Calculated properties

| Crystal | System | Functional | Remark | Energy of the heaped or upright form less the flat-lying form [eV] |
|---|---|---|---|---|
| W_4 cluster on 1L-WS2 | unreacted with the surface | rev-vdW-DF2 | the same calculation in r2SCAN+rVV10 missed its lab check; rests on an intact structure that is metastable against reacting with the surface | -1.17 |
| Au_5 cluster adsorbed on Ag(111) | unreacted with the surface | r2SCAN+rVV10 | this method missed its lab check; a larger cell may hold a lower, longer shape | 0.42 |
| IrO2(110)-supported Ru_4 cluster (bare support) | unreacted with the surface | RPBE | the same calculation in r2SCAN+rVV10 missed its lab check; the thin slab distorts | 1.13 |
| RuO2(110)-supported Cu_5 cluster (bare support) | unreacted with the surface | r2SCAN+rVV10 | this method missed its lab check; the slab's magnetism may be an artefact; the flat form may be barely stable, or a saddle | -0.74 |
| MgO(100)-supported Cu_6 cluster (bare support) | unreacted with the surface | r2SCAN+rVV10 | this method missed its lab check; the flat form isn't level | -0.64 |
| Ir_4 cluster on 1L-MoSe2 | unreacted with the surface | r2SCAN+rVV10 | this method missed its lab check | -0.82 |
| a 2-atom Ir cluster on TiN(111), with a full layer of NH in the places of the next N | unreacted with the surface | RPBE | the same calculation in r2SCAN+rVV10 missed its lab check; a lower flat form between the capping groups may have been missed; rests on an intact structure that is metastable against reacting with the surface; an idealized termination | -1.26 |
| GaN(10-10)-supported Ti_5 cluster (bare support) | unreacted with the surface | r2SCAN+rVV10 | this method missed its lab check; rests on an intact structure that is metastable against reacting with the surface; the flat form isn't level | 0.41 |
| Re_6 cluster adsorbed on W(110) | unreacted with the surface | PBEsol | the same calculation in r2SCAN+rVV10 missed its lab check | 1.22 |
| ZrN(100)-supported Al_5 cluster (bare support) | unreacted with the surface | r2SCAN+rVV10 | this method missed its lab check | 0.59 |
| a 2-atom Rh cluster on α-cristobalite SiO2(101) with 2.4 OSiMe3 and 2.4 OH per nm² | unreacted with the surface | rev-vdW-DF2 | the same calculation in r2SCAN+rVV10 missed its lab check; may include a change of the surface itself; an atom lies within the surface; rests on an intact structure that is metastable against reacting with the surface; the flat form isn't level | 0.78 |
| Pd_6 cluster adsorbed on Ru(0001) | unreacted with the surface | PBEsol | the same calculation in r2SCAN+rVV10 missed its lab check; a larger cell may hold a lower, longer shape | 1.56 |
| a 4-atom Ag cluster on Co(0001) | unreacted with the surface | r2SCAN+rVV10 | this method missed its lab check | 0.79 |
| 2-atom Ru cluster on the hydroxylated α-Al2O3(0001) surface (bridging OH density 15.3 nm⁻²) | unreacted with the surface | HSE06+D3(BJ)//r2SCAN+rVV10 | the same calculation in r2SCAN+rVV10 missed its lab check | -0.30 |
| clean α-MoO3(010) surface with an adsorbed Cu_4 cluster | unreacted with the surface | r2SCAN+rVV10 | this method missed its lab check; may include a change of the surface itself | -0.49 |
| Ti_6 adsorbed on a 2D h-BN monolayer | unreacted with the surface | rev-vdW-DF2 | the same calculation in r2SCAN+rVV10 missed its lab check | -0.75 |